DFT results

P2Se [Cm] by r2SCAN+rVV10 -> avg. Bader vol. (P) 21.0 Å³, avg. Bader vol. (Se) 32.7 Å³
K4Pa3ZrTe8 [R-3m] by r2SCAN+rVV10 -> mean atomic volume 34 Å³/atom
Sc5Pd2Al4 [Pbam] by r2SCAN meta-GGA -> interband contribution to ε_2 at 3 eV 12, interband contribution to ε_2 at 5 eV 8.5
LiTlCdTe2 [C2/m] by r2SCAN+rVV10 -> E_f -0.6 eV per atom
Mn3O2F4 [P42/mnm] by HSE06 hybrid DFT -> largest absolute integrated magnetization in any Mn atomic sphere 4.27 μ_B
Na2CaZn2S4 [C2/m] by r2SCAN shifted to the HSE06 gap -> direct-transition absorption onset at α = 1 × 10⁴ cm⁻¹ 3.48 eV, theoretical excess of the optical onset over the energy gap 0.17 eV, direct-transition absorption onset at α = 10 × 10⁴ cm⁻¹ 4.59 eV, linear absorption coefficient (direct transitions, 589 nm) 0.00 per μm, limiting efficiency of a 0.5-micrometre-thick solar cell based on the direct absorption spectrum 1.2 %
Pd4Pt2Sn [C2/m] by r2SCAN meta-GGA -> real permittivity ε′ at 633 nm -12, ε_2 at 633 nm 21
TaCoIrCu [F-43m] by r2SCAN meta-GGA -> tantalum 5d density of states at the Fermi energy per eV per tantalum atom 0.36, cobalt 3d density of states at the Fermi energy per eV per cobalt atom 0.45, iridium 5d density of states at the Fermi energy per eV per iridium atom 0.27, copper 3d density of states at the Fermi energy per eV per copper atom 0.15